First-principles data

Si on Hf's site near the interface of amorphous HfO2 on amorphous InGaZn4O7, 1.0 Å into the amorphous HfO2 from interface 1, at a site bonded to 7 O
functional: HISS
remark: one site in one model; shallow levels aren't counted; includes a wider rearrangement of the stack
Fermi-level-independent charge state in the band gap of amorphous InGaZn4O7: 0.00 e